First-principles data

hydrogen-terminated silicon (111) surface (one H per topmost atom) after replacing 0.9 hydrogen atoms per square nanometer with fluorine, recoil ejection of SiF from the surface, kick along the outward normal to the group SiF as a whole, which has 3 Si-Si bonds to the surface and whose Si lies 1.63 Å below the highest atom, 1.15 nm² cell at 0 K by PBEsol on r²SCAN geometries (remark: the same calculation in r2SCAN missed its lab check on differences between elements' cohesive energies) => frozen-geometry removal energy E_rem of neutral SiF 6.10 eV